First-principles data

PET-OMat-S (machine-learned potential) run on TiWN (P3m1) finished: VRH shear modulus G = 111.3 GPa, E_VRH = 288.7 GPa, elastic tensor component C11 = 408.5 GPa, elastic tensor component C12 = 120.6 GPa, elastic tensor component C13 = 168.8 GPa, elastic tensor component C33 = 406.1 GPa
SevenNet-0 (machine-learned potential) run on Ba₂AlTaO₆ (Fm3̄m, No. 225) finished: K0 = 155 GPa